Calculations on Mg2SnF6 (P-31m) with HSE06 yield a theoretical bandgap energy of 5.49 eV.